## K2MoO4 (potassium orthomolybdate) (#12)
HSE06 results
calculated direct band gap: 6.02 eV

## HfMoB2 (#38)
r2SCAN results
net magnetic moment μ: 0.00 μ_B/atom

## NiPdGe (P-62m)
r2SCAN results
net magnetic moment μ: 0.00 μ_B/atom

## RbIr2P2 (I4/mmm), element: Ir
r²SCAN, harmonic results
RMS displacement of Ir along one axis at 298 K (r2SCAN): 0.074 Å

## BiSI (P4/nmm)
r²SCAN+rVV10 results
energy separation to the next band at the valence band maximum: 0.39 eV
smallest splitting between the lowest and next conduction bands near the conduction band minimum: 0.08 eV
minimum splitting between the top two valence bands near the VBM: 0.00 eV
average in-plane electron effective mass: 0.14 m_0

## Cs2CdSnF6 (#225)
r²SCAN+rVV10 results
calculated energy gap: 3.22 eV

## LiMgH3 (#33)
HSE06 results
calculated direct band gap: 5.05 eV

## KPd3Pb2 (P6mm)
PBEsol results
atomic volume: 22.3 A^3/atom

## Sr8TiSn3O16 (#71)
r2SCAN results
DOS effective mass of electrons mde: 5.69 m_0
minimum directional electron effective mass: 1.38 m_0
vertical energy gap from the conduction band edge to the next band up: 0.24 eV
hole density-of-states effective mass: 3.16 m_0
hole effective mass in the lightest direction: 1.06 m_0
mh* along the heaviest direction: 3.19 m_0

## MnP-type PdGe (Pnma)
r2SCAN results
spectral width of the hyperbolic region: 0.00 eV
C*ab: 2
lightness L*: 79
CIE a*: -2
b* color value (+ yellow, − blue): 1
smallest principal plasma frequency ħω_p: 4.59 eV

## Ge2(OH)3F (#157)
DD-r²SCANH with spin-orbit coupling results
calculated energy gap: 5.35 eV

## CsAlTe2 (#122)
HSE06 results
formation energy from the elements: -0.93 eV atom⁻¹